Computed values

1. Cu5In2Ga3S10 in I-4, no. 82, light: 638, lifetime: 1, gap: HSE06, bands: semilocal: AMSET (on r²SCAN's bands) mobility of electrons in the cell 695.7 cm²/(V s), mobility of holes in the cell 37.5 cm²/(V s)